Computed values

Within PBEsol on HSE06 geometries, the (F_i + Vac_Si) complex in diamond cubic elemental silicon [Fd-3m, No. 227] (-1 charge state, spin-1, near-C_3v symmetry) is found to have an integrated spin density summed over all F sites of 0.05 electrons and an integrated spin density summed over all Si sites of 1.96 electrons.

F on O's site next to a vacancy of Zn in wurtzite ZnO [P63mc] (charge 0, spin 1/2, about C1 symmetry) was studied in PBEsol on HSE06 geometries, where its integrated spin density summed over all F sites equals 0.00 electrons, its integrated spin density summed over all O sites equals 0.86 electrons and its integrated spin density summed over all Zn sites equals 0.14 electrons.

Within DD-PBE0 on HSE06 geometries, F_O in hexagonal germanium(IV) oxide (q = 0, S = 1/2, approximately C1 symmetry) (remark: this charge is never the stable one) is found to have an integrated spin density summed over all F sites of 0.10 electrons, an integrated spin density summed over all Ge sites of 0.52 electrons and an integrated spin density summed over all O sites of 0.38 electrons.

Within DD-PBE0 on HSE06 geometries, the (H_i + F_i) complex in hexagonal gallium mononitride (q = +1, S = 1/2, approximately C1 symmetry) (remark: a lower, rearranged state exists) is found to have an integrated spin density summed over all F sites of 0.09 electrons, an integrated spin density summed over all Ga sites of 0.00 electrons, an integrated spin density summed over all H sites of 0.05 electrons and an integrated spin density summed over all N sites of 0.86 electrons.

The (H_i + F_i) complex in bixbyite diindium trioxide [Ia-3, No. 206] (q = +1, S = 1/2, approximately C1 symmetry) was studied in r2SCAN on HSE06 geometries (remark: the defect's images may have set the spin's place), where its integrated spin density summed over all F sites equals 0.02 electrons, its integrated spin density summed over all H sites equals 0.00 electrons, its integrated spin density summed over all In sites equals -0.02 electrons and its integrated spin density summed over all O sites equals 1.00 electrons.

Within r2SCAN on HSE06 geometries, the (F_i + Mg_Si) complex in alpha-quartz silicon(IV) oxide [P3_221, No. 154] (q = -2, S = 1/2, approximately C1 symmetry) is found to have an integrated spin density summed over all F sites of 0.12 electrons, an integrated spin density summed over all Mg sites of 0.00 electrons, an integrated spin density summed over all O sites of 0.90 electrons and an integrated spin density summed over all Si sites of -0.02 electrons.

F on O's site next to a vacancy of N in Si2N2O [Cmc21] (charge +1, spin 1/2, about C1 symmetry) was studied in PBEsol on HSE06 geometries (remark: this charge is never the stable one), where its integrated spin density summed over all F sites equals 0.02 electrons, its integrated spin density summed over all N sites equals 0.20 electrons, its integrated spin density summed over all O sites equals 0.09 electrons and its integrated spin density summed over all Si sites equals 0.69 electrons.

The (H_i + F_i) complex in monoclinic hafnium(IV) oxide [P2_1/c, No. 14] (q = -1, S = 1/2, approximately C1 symmetry) was studied in DD-PBE0 on HSE06 geometries (remark: this charge is never the stable one), where its integrated spin density summed over all F sites equals 0.00 electrons, its integrated spin density summed over all H sites equals 0.01 electrons, its integrated spin density summed over all Hf sites equals 0.65 electrons and its integrated spin density summed over all O sites equals 0.34 electrons.

Within PBEsol on HSE06 geometries, F_i in InGaZnO4 (indium gallium zinc oxide) [P2/m, No. 10] (ordered Ga/Zn rows, net charge +2, S = 3/2 spin state, roughly Cs-symmetric) is found to have an integrated spin density summed over all F sites of 0.04 electrons, an integrated spin density summed over all Ga sites of -0.03 electrons, an integrated spin density summed over all In sites of 0.00 electrons, an integrated spin density summed over all O sites of 2.79 electrons and an integrated spin density summed over all Zn sites of 0.20 electrons.